Computed values

Formula, Symmetry, Functional, Result
Cm2B4O9, P-1, r2SCAN, O 2p electron count per atom (filled states) 4.9; occupied O 2p band centre relative to the VBM -3.61 eV
Ba2PdAu3Al4, P-4m2, r2SCAN, Al 3p electron count per atom (filled states) 2.4; occupied Al 3p band center relative to the Fermi level -2.81 eV
C15H22O3, P1, r²SCAN+rVV10, C 2p electron count per atom (filled states) 2.8; occupied C 2p band centre relative to the VBM -4.89 eV; H 1s electron count per atom (filled states) 0.6; occupied H 1s band centre relative to the VBM -5.28 eV; O 2p electron count per atom (filled states) 4.6; occupied O 2p band centre relative to the VBM -4.64 eV
TbRuSi, Pnma, r2SCAN, Tb 5d electron count per atom (filled states) 2.2; occupied Tb 5d band center relative to the Fermi level -2.40 eV; Ru 4d electron count per atom (filled states) 7.5; occupied Ru 4d band center relative to the Fermi level -2.25 eV; Si 3p electron count per atom (filled states) 2.7; occupied Si 3p band center relative to the Fermi level -3.17 eV
beta-magnesium pyrovanadate, -, r2SCAN, V 3d electron count per atom (filled states) 2.9; occupied V 3d band centre relative to the VBM -3.14 eV; O 2p electron count per atom (filled states) 5.0; occupied O 2p band centre relative to the VBM -2.06 eV
C12H12CoN2O6V2, P-1, r²SCAN+rVV10, N 2p electron count per atom (filled states) 3.5; occupied N 2p band centre relative to the VBM -5.14 eV; H 1s electron count per atom (filled states) 0.7; occupied H 1s band centre relative to the VBM -6.29 eV; Co 3d electron count per atom (filled states) 7.2; occupied Co 3d band centre relative to the VBM -2.12 eV
Th2CoNiSi4, Amm2, r2SCAN, Ni 3d electron count per atom (filled states) 8.8; occupied Ni 3d band center relative to the Fermi level -2.58 eV; Si 3p electron count per atom (filled states) 2.7; occupied Si 3p band center relative to the Fermi level -3.50 eV
Y6P5Se, C2/m, r2SCAN, Y 4d electron count per atom (filled states) 2.0; P 3p electron count per atom (filled states) 4.0; occupied P 3p band center relative to the Fermi level -2.90 eV; Se 4p electron count per atom (filled states) 4.7; occupied Se 4p band center relative to the Fermi level -4.44 eV
La2PtAu3Sn4, P-4m2, r2SCAN, La 5d electron count per atom (filled states) 2.1; occupied La 5d band center relative to the Fermi level -2.34 eV; La 4f electron count per atom (filled states) 0.2; occupied La 4f band center relative to the Fermi level -1.68 eV; Pt 5d electron count per atom (filled states) 9.1; occupied Pt 5d band center relative to the Fermi level -3.18 eV
V5Cr4Ga, P4/mmm, r2SCAN, V 3d electron count per atom (filled states) 3.9; occupied V 3d band center relative to the Fermi level -1.66 eV; Cr 3d electron count per atom (filled states) 5.2; occupied Cr 3d band center relative to the Fermi level -1.66 eV; Ga 4s electron count per atom (filled states) 1.1; occupied Ga 4s band center relative to the Fermi level -7.23 eV
BiAlV2O8, P-3m1, r2SCAN, V 3d electron count per atom (filled states) 2.9; occupied V 3d band centre relative to the VBM -3.31 eV; O 2p electron count per atom (filled states) 4.9; occupied O 2p band centre relative to the VBM -2.45 eV
LiBiSn2Se4, P2/m, r²SCAN+rVV10, Se 4p electron count per atom (filled states) 4.6; occupied Se 4p band center relative to the Fermi level -3.09 eV